formula & symmetry & theory & result \\
\hline
SrRh$_2$Ge$_2$ & I4/mmm & r²SCAN & average Sr Bader charge 1.41 e; average Rh Bader charge -0.61 e; average Ge Bader charge -0.10 e \\
CuAgAu$_2$ & P4/mmm & r²SCAN & imaginary dielectric function ε$_2$ (interband only) at 0.5 eV 26; imaginary dielectric function ε$_2$ (interband only) at 0.75 eV 20; imaginary dielectric function ε$_2$ (interband only) at 1 eV 11; imaginary dielectric function ε$_2$ (interband only) at 1.25 eV 5.2; imaginary dielectric function ε$_2$ (interband only) at 1.5 eV 2.7; imaginary dielectric function ε$_2$ (interband only) at 2 eV 3.9 \\